{"compound": "barium manganese niobate (Ba3MnNb2O9)", "space_group": "P-3m1", "system": "(01-12) facet, terminated by half a layer of O, with BaNbO beneath", "method": "r2SCAN+U", "moment within spheres of topmost atoms (Mn) [μB]": 4.13}
{"compound": "Cu(SCN)2", "space_group": "P-1", "system": "(101) surface, ending in Cu(SCN)2 over Cu(SCN)2", "method": "r2SCAN+rVV10", "moment within spheres of topmost atoms (Cu) [μB]": 0.47}
{"compound": "U2Co2In", "space_group": "P4/mbm", "system": "(110) surface, ending in half a plane of In over U", "method": "r²SCAN", "moment within spheres of topmost atoms (U) [μB]": 2.45, "moment within spheres of topmost atoms (Co) [μB]": 0.82}
{"compound": "InMnPd2(110)", "space_group": "Fm-3m", "system": "InMnPd2-terminated, with InMnPd2 beneath", "method": "r²SCAN", "moment within spheres of topmost atoms (Mn) [μB]": 4.36}
{"compound": "CuGdO2(01-15)", "space_group": "R-3m", "system": "terminated by half a layer of GdO2, with Cu beneath", "method": "r²SCAN", "moment within spheres of topmost atoms (Gd) [μB]": 6.84}
{"compound": "CaNb(PO4)2", "space_group": "C2/m", "system": "(001) surface, ending in half a plane of Ca over O", "method": "r²SCAN", "moment within spheres of topmost atoms (Nb) [μB]": 0.45}
{"compound": "inverse Heusler CoFe2Ga(100)", "system": "terminated by half a layer of FeGa, with FeCo beneath", "method": "r²SCAN", "moment within spheres of topmost atoms (Fe) [μB]": 3.04, "moment within spheres of topmost atoms (Co) [μB]": 1.69}
{"compound": "Ho3Co2Ge3", "space_group": "Cmcm", "system": "(100) surface, ending in Ho3Co2Ge3 over Ho3Co2Ge3", "method": "r²SCAN", "remark": "4f moments left out", "moment within spheres of topmost atoms (Co) [μB]": 1.72}
{"compound": "CoNi2Sc8(100)", "space_group": "C2/m", "system": "terminated by half a layer of Co, with Sc beneath", "method": "r²SCAN", "moment within spheres of topmost atoms (Co) [μB]": 0.19}
{"compound": "InLa2(11-20)", "space_group": "P-6m2", "system": "InLa2-terminated, with InLa2 beneath", "method": "r²SCAN", "moment within spheres of topmost atoms (La) [μB]": 0.16}
{"compound": "AgF6Ir(11-20)", "space_group": "R-3", "system": "F-terminated, with F beneath", "method": "r²SCAN", "moment within spheres of topmost atoms (Ir) [μB]": 0.85}
{"compound": "BFe5Si2(110)", "space_group": "I4/mcm", "system": "terminated by half a layer of Fe2Si2, with 2 Fe beneath", "method": "r²SCAN", "moment within spheres of topmost atoms (Fe) [μB]": 2.94}
{"compound": "nickel tungstate (NiWO4)", "space_group": "P2/c", "system": "(010) facet, terminated by 2 O, with Ni beneath", "method": "r2SCAN+U", "moment within spheres of topmost atoms (Ni) [μB]": 1.65}
{"compound": "NiPt5", "space_group": "Cmmm", "system": "(010) surface, ending in 2 Pt over NiPt", "method": "r²SCAN", "moment within spheres of topmost atoms (Ni) [μB]": 1.22}
{"compound": "Pd2CrO6", "space_group": "P-1", "system": "(01-1) surface, ending in 3 O over Pd2Cr", "method": "r2SCAN+rVV10", "moment within spheres of topmost atoms (Cr) [μB]": 1.77}
{"compound": "La3NiInS7", "space_group": "P63", "system": "(10-10) surface, ending in S over S and La", "method": "r²SCAN", "moment within spheres of topmost atoms (Ni) [μB]": 1.39}